Simulation summary

When P63mc MgTe(11-20) on Cmc21 Gd3GaO6(110) is calculated with r2SCAN+rVV10 with HSE06 band edges (remark: 4f levels left out), the VBO (MgTe relative to Gd3GaO6) is 1.68 eV and the CBO (MgTe relative to Gd3GaO6) is -0.529 eV. We ran r2SCAN+rVV10 with HSE06 band edges on an arsenene/SnSe heterobilayer and found that its CBO (arsenene relative to SnSe) is -0.323 eV. We ran r2SCAN+rVV10 on hexagonal CdS(10-10) on top of InSe(0001) (P-6m2) and found that its work of separation W_sep is 0.319 J/m2, its closest atomic contact across the interface is 3.07 Å and its potential step due to the interface dipole is 0.648 eV. We ran HSE06 + spin-orbit coupling on the junction between In0.375Al0.4375Ga0.1875As and InxGa1−xAs (x = 0.375) (substrate: InP(001)) and found that its CBO (In0.375Ga0.625As relative to In0.375Al0.4375Ga0.1875As) is -0.431 eV, its VBO (In0.375Al0.4375Ga0.1875As relative to In0.375Ga0.625As) is -0.243 eV, its calculated Eg(In0.375Al0.4375Ga0.1875As) is 1.28 eV and its calculated Eg(In0.375Ga0.625As) is 0.602 eV.